DFT results

- chalcopyrite CuGaTe2 (I-42d), temperature: 600, bands: hse06, carriers: electrons, doping: 19: strained cells' stresses (r2SCAN) longitudinal elastic stiffness given to AMSET 92 GPa
- Bi2GeTe4 (R-3m), temperature: 600, bands: hse06, carriers: holes, doping: 19: strained cells' stresses (r2SCAN+rVV10) longitudinal elastic stiffness given to AMSET 62 GPa
- SiC (R$\bar{3}$m), temperature: 900, bands: hse06, carriers: holes, doping: 19: strained cells' stresses (r2SCAN) longitudinal elastic stiffness given to AMSET 128 GPa
- GeS (R$\bar{3}$m), temperature: 300, bands: hse06, carriers: holes, doping: 19: strained cells' stresses (r2SCAN+rVV10) longitudinal elastic stiffness given to AMSET 67 GPa
- RuSbAs (P2$_1$/c), temperature: 600, bands: hse06, carriers: electrons, doping: 19: strained cells' stresses (r2SCAN+rVV10) longitudinal elastic stiffness given to AMSET 282 GPa
- Se$_5$S (C2), temperature: 600, bands: hse06, carriers: holes, doping: 19: strained cells' stresses (r2SCAN) longitudinal elastic stiffness given to AMSET 22 GPa
- TlBiTe$_2$ (R3m), temperature: 300, bands: hse06, carriers: holes, doping: 19: strained cells' stresses (r2SCAN) longitudinal elastic stiffness given to AMSET 48 GPa
- scheelite-type RbTcO$_4$ (I4$_1$/a), temperature: 900, bands: hse06, carriers: electrons, doping: 19: strained cells' stresses (r2SCAN) longitudinal elastic stiffness given to AMSET 35 GPa
- CuSbTeSe (Pnma), temperature: 600, bands: hse06, carriers: electrons, doping: 19: strained cells' stresses (r2SCAN+rVV10) longitudinal elastic stiffness given to AMSET 73 GPa
- CdIn$_6$As$_4$Se$_4$ (F$\bar{4}$3m), temperature: 600, bands: hse06, carriers: holes, doping: 19: strained cells' stresses (r2SCAN+rVV10) longitudinal elastic stiffness given to AMSET 75 GPa
- Mg$_3$CdSb$_4$ (P2$_1$), temperature: 300, bands: hse06, carriers: electrons, doping: 19: strained cells' stresses (r2SCAN+rVV10) longitudinal elastic stiffness given to AMSET 71 GPa
- AgCu$_2$Sc$_3$Se$_6$ (P31m), temperature: 900, bands: hse06, carriers: electrons, doping: 19: strained cells' stresses (r2SCAN) longitudinal elastic stiffness given to AMSET 104 GPa